crystal & symmetry & theory & V/N [Å^3/atom] \\
\hline
K$_{4}$InBr$_{5}$ & I4/m & PBEsol & 35 \\
PdAu$_{4}$In & P$\bar{1}$ & PBEsol & 17 \\
Fe$_{2}$Ru$_{3}$Co$_{4}$Ni & Pm & PBEsol & 11 \\
V5Mo4Rh & P4/mmm & r2SCAN+SOC & 14 \\
ScInSe$_{2}$ & R$\bar{3}$m & SevenNet-0 (machine-learned potential) & 26 \\
Zr$_{2}$NbSb & P4/mmm & PET-OMat-S (machine-learned potential) & 21 \\
SrMg$_{2}$Ag$_{2}$Sn$_{2}$ & R$\bar{3}$m & PBEsol & 24 \\
V$_{8}$Pd & I4/mmm & r2SCAN & 13 \\